First-principles data

crystal & symmetry & functional & result & measured \\
\hline
ScMoN2 & P63/mmc & r2SCAN meta-GGA & density 6.71 g cm⁻³; crystal binding energy relative to isolated atoms 6.04 eV atom⁻¹; density of states at the Fermi level 0.761 per eV per atom & - \\
ZrTiZnN & Cmcm & r2SCAN meta-GGA & density 6.51 g cm⁻³; energy relative to the most stable decomposition products -18 meV/atom; crystal binding energy relative to isolated atoms 5.37 eV atom⁻¹; density of states at the Fermi level 0.50 per eV per atom & - \\
Te2O5 & P2_1 & r²SCAN+rVV10 & density 5.76 g cm⁻³; energy relative to the most stable decomposition products 1 meV/atom; crystal binding energy relative to isolated atoms 3.82 eV atom⁻¹ & density = 5.69 g/cm³ \\
ErRh6Ge4 & P-6m2 & r2SCAN meta-GGA & density 10.61 g cm⁻³; energy relative to the most stable decomposition products -36 meV/atom; density of states at the Fermi level 0.34 per eV per atom & - \\